Simulation summary

## MoP$_2$ (C2/m), -1% uniaxial strain along [010]
MACE-MPA-0 (machine-learned potential) results
strain-induced change in total energy: 1.079 meV per atom
axial stress under uniaxial loading (tensile positive): -2.318 GPa

## Sr$_2$TiSnO$_6$ (I4/m), +3% uniaxial strain along [110], other dimensions held
vdW-DF-C09 results
strain-induced change in total energy: 9.881 meV per atom
axial stress under uniaxial loading (tensile positive): 8.024 GPa

## MgZn$_4$O$_5$ (Cm), +0.5% biaxial strain in the (100) plane
DFT (PBEsol) results
strain-induced change in total energy: 0.289 meV per atom
average in-plane stress (tensile positive): 0.927 GPa

## hexagonal LaCl$_3$ (P6$_3$/m), -2.4% biaxial strain in the (0001) plane
PET-MAD-S 1.6 (machine-learned potential) results
strain-induced change in total energy: 3.827 meV per atom
average in-plane stress (tensile positive): -0.993 GPa

## GeSb$_2$Se$_4$, isolated sheet, -1% biaxial strain in its plane
DFT-LDA results
strain-induced change in total energy: 1.462 meV per atom
mean in-plane 2D stress (positive = tensile): -1.311 N/m

## SnGe3Si2N8 (Pm), -0.8% biaxial strain in the (001) plane
DFT (PBEsol) results
strain-induced change in total energy: 1.483 meV per atom
average in-plane stress (tensile positive): -2.379 GPa

## PbCdTe$_2$ (R$\bar{3}$m), +1.2% uniaxial strain along [0001]
r2SCAN meta-GGA results
strain-induced change in total energy: 0.650 meV per atom
axial stress under uniaxial loading (tensile positive): 0.560 GPa

## ZrTiS$_4$ (P$\bar{3}$m1), +3.6% shear strain between [0001] and [1-100]
MACE-MPA-0+D3(BJ) (machine-learned potential) results
strain-induced change in total energy: 0.592 meV per atom
shearing stress: 0.259 GPa